Computed values

r²SCAN+rVV10 predicts that Mn adatom at a close-packed V(110) step (remark: this method missed its lab check on metal adatoms; functionals disagree on its spin) has an E_ad at the lower side of the step edge (isolated-atom reference, negative = stable) of -3.654 eV.
DFT-r2SCAN predicts that InAlP2 (P-4m2) with a substitutional Ge concentration of 6.8×10²⁰/cm³ (6.25% of In lattice sites) (ordered alloy, periodic array of neutral dopants, at the undoped r2SCAN lattice, no spin-orbit coupling) (remark: not checked against measurements; other states lie between the host-like edges) has a calculated occupied–unoccupied gap of the doped cell on the sampled k-grid of 0.011 eV.
rev-vdW-DF2 gives gaseous Ba(diglyme)2(C2H12B2N)2 (C2H12B2N has SMILES [BH3-][N+]([BH3-])(C)C) (from the crystal with space group P21/c, 4 formula units per primitive cell) a dipole moment μ of 1.28 D, an average Ba-O bond distance of 2.973 angstrom and an average Ba-B bond distance of 3.313 angstrom.
HSE06 on r²SCAN geometries predicts that an O atom (bonded to 1 In, 1 Ga and 1 Zn; to 2 In, 1 Ga and 1 Zn without the defect; 2.83 Å from the defect) at an O vacancy (charge +2; the missing O was bonded to 1 Ga and 3 Zn; nearest metals Zn at 2.3 Å, Zn at 2.4 Å, Zn at 2.6 Å, Ga at 3.0 Å and Zn at 3.4 Å) in amorphous In-Ga-Zn-O (In:Ga:Zn = 2:1:3) (remark: such values missed their lab check; a learned potential made the glass) has a nuclear quadrupole coupling constant C_Q of ¹⁷O of 5.44 MHz.
r²SCAN+rVV10 gives one Kr atom in MgAl2O4 (amorphous) (at one cell's bottleneck, in a ring of 4 Al, 1 Mg and 5 O atoms, centred 1.98 Å from the nearest atom of the undisturbed glass, closest contact Kr to O 2.49 Å) (remark: not checked against measurements; a learned potential made the glass; bonds of the glass change; a lower path may be missing) a permeation barrier (highest point on the lowest-barrier path through the glass, relative to the free gas) of 7.05 eV, a diffusion barrier (highest point on the lowest-barrier path through the glass, relative to the lowest-energy site) of 4.30 eV and a zero-point contribution to the permeation barrier of 0.03 eV.
HISS predicts that the H-decorated V_O near the interface between the (001) face of monoclinic HfO2 and amorphous SiO2 (5.9 Å into the monoclinic HfO2 from interface 1) (remark: one site in one model; not checked against measurements) has a binding energy of H relative to a free H atom (positive if bound), charge state +1 before and after binding of 3.87 eV, a binding energy of H relative to a free H atom (positive if bound), charge state 0 before and after binding of 2.56 eV and a binding energy (positive if bound) relative to a free H atom (Fermi level at mid-gap of monoclinic HfO2) of 2.99 eV.
rev-vdW-DF2 gives an ordered monolayer of the phosphonic acid C12H27O3P (R-PO(OH)2 → RPO3H* + H*, R = dodecyl, H* on a surface anion) on adsorbate-free MgO(100) (remark: not checked against measurements; a small difference, which magnifies errors; at one density or more, protons moved, so the layer isn't quite the equation's product; at one density or more, the molecules pull a cation off the surface, and may etch it) a differential reaction energy per molecule from 3.79 to 4.55 molecules/nm² (negative = favorable) of -5.4 eV.
DFT-r2SCAN gives the complex formed by a Hf dopant on a Si site and a P dopant on a Si site in beta-silicon nitride (P63/m) (in its lowest form at each charge) (remark: not checked against measurements) a lowest diagonal component of the elastic dipole tensor in its principal axes, for charge state -3 and a Fermi level at the valence band edge (positive if it swells the crystal) of 9.4 eV, a P_2 (principal elastic dipole components ordered P_1 ≤ P_2 ≤ P_3, positive = expansive), q = -3, E_F = E_VBM of 24.9 eV and a maximum eigenvalue of the elastic dipole tensor P_ij for q = -3 and E_F = E_VBM (positive = expansive) of 36.0 eV.
LAK on r²SCAN geometries predicts that an O atom (bonded to 3 In and 1 Ga; 3.54 Å from the defect) at interstitial H (charge +1; as a hydroxyl; nearest metals In at 2.3 Å, In at 2.6 Å, In at 2.7 Å, In at 2.7 Å and Ga at 3.0 Å) in amorphous In-Ga oxide (In:Ga = 2:1) (remark: such values missed their lab check; a learned potential made the glass) has a nuclear quadrupole coupling constant C_Q of ¹⁷O of 2.49 MHz.
harmonic transition-state theory on optB88-vdW//rev-vdW-DF2 predicts that the reaction SiClI3* → SiClI2* + I* on Ni/Si-terminated NiSi(010) (axes b < a < c) (remark: the same calculation in rev-vdW-DF2 missed its lab check on barriers; it probably has a faster way to split; no saddle, as the path falls straight to the products; a reactant or product has no intact minimum) has a lg(k_rev/s⁻¹) at 300 °C, site-normalised, unit coverages of 3.8.
LDA + Kubo-Greenwood on PBEsol geometries predicts that amorphous Mo45Si30C25 (a-Mo45Si30C25) (melt-quenched, atoms at rest) (remark: the same calculation in r2SCAN missed its lab check on glasses; some light atoms bonded to each other; a learned potential made the glass) has a ρ_0 of 206 μΩ cm.
DFT-r2SCAN gives an In atom (bonded to 5 O; 3.98 Å from the defect) at an O vacancy (charge 0; the missing O was bonded to 1 In, 2 Ga and 1 Zn; nearest metals Ga at 1.6 Å, Ga at 1.6 Å, In at 2.2 Å, Zn at 2.4 Å and In at 3.7 Å) in amorphous In-Ga-Zn-O (In:Ga:Zn = 2:1:1) (remark: such values missed their lab check, which had only other elements; a learned potential made the glass) a ¹¹⁵In C_Q of -215 MHz and an electric field gradient asymmetry parameter of 0.39.
PBEsol on HSE06 geometries gives Co on Al's site in α-Al2O3 (R-3c) (charge -1, spin 3/2, about C3 symmetry, nucleus: Al with 6 O at 1.86 to 1.98 Å, 3.44 Å from the atom with the most spin, mean of 3 alike) (remark: the isotropic part lacks core polarization) an isotropic component of the aluminum-27 hyperfine interaction of 1.10 MHz and a ²⁷Al dipolar hyperfine coupling b (A_∥ = a_iso + 2b) of 0.55 MHz.
DFT-HSE06 gives a Mn dopant on a Si site in 3C-silicon carbide (F-43m) (3C polytype, charge -1, spin 2, about Cs symmetry, nucleus: Si with 4 C at 1.86 to 1.90 Å, 3.07 Å from the atom with the most spin, mean of 4 alike, the lower in isotropic coupling's size of 2 such) (remark: the isotropic part lacks core polarization) a Si-29 contact hyperfine constant of -7.43 MHz and a ²⁹Si anisotropic hyperfine parameter b (with A∥ = a + 2b) of -0.58 MHz.
ωB97M-V/SMD//B3LYP-D4 predicts that the reaction in which the HF2⁻ anion, accompanied by the NH4⁺ cation, splits the Si–O bond of Si(CH3)2(OH)–OSiH3 (a cluster model of a low-permittivity organosilicate) in water (3 further explicit waters, etchant at 1 mol/L, its parts already together, associative path) (remark: this method missed its lab check) has a ΔE‡_elec(gas) contribution to ΔG‡ (25 °C) of -16.0 kJ/mol, a ΔΔG‡_solv (continuum model, 25 °C) of 25.3 kJ/mol, a ZPE contribution to ΔG‡ at 25 °C of 8.6 kJ/mol, a thermal enthalpy component of the free energy barrier at 25 °C of -1.6 kJ/mol and an entropic contribution (−TΔS‡) to the Gibbs free energy of activation at 25 °C of 56.7 kJ/mol.
PBE0-D3(BJ)//ωB97X-D3(BJ) gives the gas-phase ligand exchange MoCp(CO)2(NO) + Al(CH3)3 → Mo(CH3)(CO)2(NO) + Al(CH3)2Cp (remark: not checked against measurements) a Δ_rH(298 K) of 223.7 kJ/mol.